Calculated properties

| Formula | Space group | Theory | Remark | Enthalpy of mixing ΔH_mix from the P4/mmm end members Hf3Zn2In and Hf3Zn2Pb [meV atom⁻¹] |
|---|---|---|---|---|
| PbInZn4Hf6 | #139 | optB88-vdW | doubtful: it includes the strain energy of another functional's geometry | 0.136 |